Calculations on Mo at the coincidence-site interface joining W(001) to TiN(001) (one solute atom per 0.80 nm², matched at 8:9 surface cells, rotated by 45°, TiN strained by -0.2% and -0.2%) with r2SCAN (remark: this method missed its lab check; an idealized interface, with no sites tried inside the TiN) yield a ΔW_sep per solute atom (Rice-Wang), solute on the TiN fracture surface, negative for embrittlement of 4.49 eV and a change in work of separation per unit area, solute on the TiN fracture surface of 0.90 J/m^2.
With RPBE, we obtain for C on the Si site at the tetragonal MoSi2(110)/TiN(001) coincidence interface (one solute atom per 1.06 nm², matched at 6:12 surface cells, rotated by 1.7°, TiN strained by 2.7% and -3.8%) (remark: the same calculation in r2SCAN missed its lab check; an idealized interface, with no sites tried inside the TiN) a ΔW_sep per solute atom (Rice-Wang), solute on the TiN fracture surface, negative for embrittlement of 1.77 eV.
With PBEsol, we obtain for Zn at a Σ = 5 (001) twist boundary in fcc Ir (one solute atom per 0.74 nm²) (remark: only its sign in r2SCAN was checked against measurements) a free-surface minus interface segregation energy per solute atom (Rice-Wang, negative = embrittling), with the solute at its as-cleaved surface site of -0.57 eV.
With r2SCAN, we obtain for Bi solute atom at the Σ9 (221) symmetric tilt grain boundary about the [1-10] axis in body-centred cubic Mo (one solute atom per 0.89 nm²) (remark: only its sign was checked against measurements) a free-surface minus interface segregation energy per solute atom (Rice-Wang, negative = embrittling), with the solute at its as-cleaved surface site of -1.95 eV and a change in the Griffith work of interfacial separation due to the solute (solute left at the site where cleavage finds it) of -0.35 J/m^2.
With RPBE, we obtain for O solute atom at the Σ9 (221) symmetric tilt grain boundary about the [1-10] axis in body-centred cubic W (one solute atom per 0.90 nm²) (remark: only its sign in r2SCAN was checked against measurements) a free-surface minus interface segregation energy per solute atom (Rice-Wang, negative = embrittling), with the solute at its as-cleaved surface site of -1.65 eV.
Calculations on V impurity at the Sigma 11 (113) symmetric tilt boundary about [1-10] in fcc Cu (one solute atom per 0.85 nm²) with r2SCAN (remark: only its sign was checked against measurements) yield a free-surface minus interface segregation energy per solute atom (Rice-Wang, negative = embrittling), with the solute at its as-cleaved surface site of 0.26 eV and a change in the Griffith work of interfacial separation due to the solute (solute left at the site where cleavage finds it) of 0.05 J/m^2.
Calculations on Ni solute at the CSL-matched Mo(110)‖Ti(0001) interface (one solute atom per 1.05 nm², matched at 15:14 surface cells, rotated by 0.4°, Ti strained by 1.4% and -0.6%) with RPBE (remark: the same calculation in r2SCAN missed its lab check; an idealized interface, with no sites tried inside the Ti; the partner has distorted; may depend strongly on the coverage; the host has moments that may be an artifact) yield a change in ideal work of separation per segregant atom, Rice-Wang thermodynamic model, segregant on the Ti fracture surface (negative if embrittling) of 0.67 eV.
Calculations on Fe at the Mo/β-Si3N4 coincidence phase boundary, (110) plane of Mo against (0001) plane of β-Si3N4 (one solute atom per 1.05 nm², matched at 15:2 surface cells, rotated by 19.5°, Si3N4 strained by 3.6% and 1.5%) with RPBE (remark: the same calculation in r2SCAN missed its lab check; an idealized interface, with no sites tried inside the Si3N4; the fracture surfaces are metastable) yield a change in ideal work of separation per segregant atom, Rice-Wang thermodynamic model, segregant on the Mo fracture surface (negative if embrittling) of 0.54 eV.